Density: calculated and measured

### orthorhombic perovskite BaCeO3 (Pnma)
| source | value | notes |
|---|---|---|
| PBE | 6.21 g/cm³ | calculated |
| r2SCAN | 6.3 g/cm³ | calculated |
| HSE06 | 6.39 g/cm³ | calculated |
| experiment | 6.355 g/cm³ | perovskite type, X-ray cell volume |

### gadolinium iron garnet (Gd3Fe5O12)
| source | value | notes |
|---|---|---|
| r2SCAN+U | 6.44 g/cm³ | calculated |
| experiment | 6.46 g/cm³ | garnet, powder, X-ray density, glycine/nitrate ratio 0.75, X-ray diffraction |
| experiment | 6.436 g/cm³ | garnet |
| experiment | 6.47 g/cm³ | garnet, powder, X-ray density, glycine/nitrate ratio 1, X-ray diffraction |
| experiment | 6.44 g/cm³ | garnet |

### ZnSiF6·6H2O (R-3)
| source | value | notes |
|---|---|---|
| r2SCAN+rVV10 | 2.33 g/cm³ | calculated |
| experiment | 2.104 g/cm³ | hexagonal |
| experiment | 2.1 g/cm³ | - |
| experiment | 2.15 g/cm³ | trigonal, I6_1 type |

### Bi6GeTe10 (R-3m)
| source | value | notes |
|---|---|---|
| r2SCAN+D3(BJ) | 7.494 g/cm³ | calculated |
| r2SCAN+rVV10 | 7.49 g/cm³ | calculated |
| experiment | 7.769 g/cm³ | trigonal, calculated from lattice parameters |